Crystal & Symmetry & Functional & Result \\
\hline
Sn3InPt4Y2 & P-4m2, No. 115 & r²SCAN & interband contribution to ε2 at 3 eV 10; interband contribution to ε2 at 5 eV 7.2 \\
Al2Au2PdNiTi2 & P-4m2, No. 115 & r²SCAN & formation energy -0.55 eV/atom \\
PtCoSb6 & C2/m, No. 12 & r2SCAN+rVV10 & Bader volume averaged over Co sites 13.7 Å3; Bader volume averaged over Pt sites 23.3 Å3; Bader volume averaged over Sb sites 26.6 Å3 \\
Rb2CuVI6 & C2 & r2SCAN+U+rVV10 & magnitude of e²qQ/h at the Cu site 7.91 MHz; highest Cu NQR frequency 4.29 MHz; principal component of the electric field gradient at the vanadium site -6.21 ×10²¹ V/m²; η of the EFG at V 0.24; magnitude of e²qQ/h at the V site 7.81 MHz; highest V NQR frequency 1.66 MHz \\